Simulation summary

[PBEsol] InGa₆As₇ in R3m, using the InGa₆P₇ cell parameters: electron band mass = 0.08 m0
[PET-MAD-S 1.6 (machine-learned potential)] RbGaHf₂O₆ in P4/mmm: average volume per atom = 14.5 Å3/atom
[PBEsol] Cd4Cu2S5O in C2/m: average nearest-neighbor distance at the 7-coordinate Cd site = 2.753 Å
[r2SCAN+D3(BJ)] ZrPtS₄ in P2/m, (100)-plane biaxial strain: +1%: average volume per atom = 20.8 Å3/atom
[SevenNet-l3i5 (machine-learned potential)] Zr₂TiZn₃ in P4/mmm (remark: doubtful: it relaxed to a cell whose proportions differ from the given one's by over 8%): formation enthalpy = -0.25 eV per atom
[r2SCAN] Cs₂MoBr₅I in I4mm: maximum atom-resolved spin moment = 1.732 Bohr magnetons, electronic density of states near the Fermi level (within about 0.2 eV) = 0.324 states/eV per atom, spin polarization ratio near the Fermi energy = 99.99 %
[MACE-MPA-0+D3(BJ) (machine-learned potential)] Cs₄CrSe₄ in I4̄2m (remark: without LO-TO splitting): highest phonon wavenumber at q = 0 (without LO–TO splitting) = 326 cm-1
[PBEsol] UCo₄Sn in F4̄3m: lowest optical phonon frequency at Γ (imaginary shown as negative) = -72.67 cm-1
[Stillinger-Weber (force field)] Cd₃Zn₃S₂Se₄ in P3m1: bulk elastic modulus = 64 GPa
[SG4] Li₂ZnBr₂I₂ in P1, under uniaxial strain of -1% in the [010] direction: hole effective mass (harmonic mean over directions) = 1.066 m0, strain energy = 0.097 meV/atom, uniaxial stress σ (positive in tension) = -0.086 GPa
[PBEsol+D3(BJ)] Na₂O (sodium oxide) in P6₃mc (remark: doubtful: it includes the strain energy of another functional's geometry): formation enthalpy = -1.24 eV per atom; vs measured: Na2O (anti-fluorite, Fm-3m): formation enthalpy = -99.4 kcal/mol, or -1.44 eV/atom (298 K)
[PBEsol] CaAl2Te4 in I422, +3% biaxial strain in the (110) plane, other dimensions held: hole effective mass (harmonic mean over directions) = 0.491 m0, strain energy = 12.59 meV/atom, half-trace of the in-plane stress tensor (compression negative) = 2.161 GPa